formula & symmetry & case & theory & remark & result \\
\hline
cobalt silicide (CoSi) & P2$_{1}$3, cubic & He$_\text{i}$ center, another low site, He next to 1 Co and 3 Si, 1.51 Å from the nearest ideal Co site & r2SCAN & - & ħω_min of the three He normal modes (frozen host) 46 meV; He vibrational energy ħω (middle of three modes, frozen host lattice) 89 meV; energy of the highest of the three local vibrational modes of He in a frozen host lattice 89 meV \\
Si$_{3}$N$_{4}$/Al$_{0.25}$Ga$_{0.75}$N (polar faces) & - & N atom (bonded to 3 Si at 1.65 to 2.01 Å; 1.6 Å from the defect's centre; 3.7 Å into the amorphous Si3N4 from the interface at the N face (000-1) of Al0.25Ga0.75N) at an N vacancy (charge +1; 2.3 Å into the amorphous Si3N4 from the interface at the N face (000-1) of Al0.25Ga0.75N) in a stack & r²SCAN ΔSCF on HSE06 geometries & atoms' shifts narrowly missed their lab check; one small model of the interface; includes a wider rearrangement of the stack; a bond of the stack has broken; a lower structure may be missing & N 1s core-level shift (CLS) referenced to the same atom in the defect-free cell 0.30 eV \\
rupture of the Si–N linkage upon HF$_{2}$⁻ attack on Si(NH$_{2}$)$_{3}$–NH$_{2}$ (a molecular model of silicon nitride) in aqueous media & - & 1 further explicit water, etchant at 1 mol/L, associative path & ωB97M-V/SMD//B3LYP-D4 & this method missed its lab check; the change with temperature is unreliable; with so few waters the barrier may be far off; ωB97M-V's Si-N barriers are far below those from measured etch rates & largest free energy barrier at 80 °C measured from the reactants or any preceding minimum 66.1 kJ mol⁻¹; log10 of the per-bond transition state theory rate in s⁻¹ at 80 °C in 1 M etchant 3.1 \\
amorphous In-Ga-Zn-O (In:Ga:Zn = 1:1:2) & - & O atom (bonded to 1 In, 1 Ga and 1 Zn; 3.35 Å from the defect) at an O vacancy with one H 2.1 Å away (charge -1; as H on metal; the missing O was bonded to 1 Ga and 3 Zn; the metals nearest to the vacant site are Ga at 1.5 Å, Zn at 1.7 Å, Zn at 1.8 Å, Zn at 2.0 Å and Zn at 3.3 Å) & LAK on r²SCAN geometries & such values missed their lab check; a learned potential made the glass; it may ionize in a larger cell; metals trap two of the electrons, and in HSE06 such forms are almost never as stable as charge +1 & ¹⁷O NMR quadrupolar coupling parameter C_Q 5.18 MHz \\